PBEsol, with the gap widened to HSE06's gives RbTlO2 [#166] (carriers: electrons) a high-frequency dielectric constant with the band gap corrected to the HSE06 value of 4.5 and a static relative permittivity ε_r with the bandgap opened to match HSE06 of 14.2. PBEsol, with the gap widened to HSE06's gives sulvanite-type copper tantalum selenide (carriers: holes) a high-frequency dielectric constant with the band gap corrected to the HSE06 value of 5.9 and a static relative permittivity ε_r with the bandgap opened to match HSE06 of 6.2. PBEsol, with the gap widened to HSE06's predicts that Ga4TeSe3 [#156] (carriers: holes) has a high-frequency dielectric constant with the band gap corrected to the HSE06 value of 7.2 and a static relative permittivity ε_r with the bandgap opened to match HSE06 of 9.2. PBEsol, with the gap widened to HSE06's gives 1T-GeS2 [P-3m1] (carriers: electrons) a high-frequency dielectric constant with the band gap corrected to the HSE06 value of 8.3 and a static relative permittivity ε_r with the bandgap opened to match HSE06 of 16.2. PBEsol, with the gap widened to HSE06's predicts that Ga3AlTeSe3 [P3m1] (carriers: holes) has a high-frequency dielectric constant with the band gap corrected to the HSE06 value of 6.9 and a static relative permittivity ε_r with the bandgap opened to match HSE06 of 8.8. PBEsol, with the gap widened to HSE06's predicts that CdZn3Se4 [#215] has a high-frequency dielectric constant with the band gap corrected to the HSE06 value of 6.3 and a static relative permittivity ε_r with the bandgap opened to match HSE06 of 9.8. PBEsol, with the gap widened to HSE06's predicts that luzonite-type Ga3AlAs4 has a high-frequency dielectric constant with the band gap corrected to the HSE06 value of 10.4 and a static relative permittivity ε_r with the bandgap opened to match HSE06 of 12.4. PBEsol, with the gap widened to HSE06's gives Ag2AlBSe4 [#82] a high-frequency dielectric constant with the band gap corrected to the HSE06 value of 6.7 and a static relative permittivity ε_r with the bandgap opened to match HSE06 of 9.3. PBEsol, with the gap widened to HSE06's predicts that MgBe3Te4 [#121] (carriers: holes) has a high-frequency dielectric constant with the band gap corrected to the HSE06 value of 6.3 and a static relative permittivity ε_r with the bandgap opened to match HSE06 of 8.2.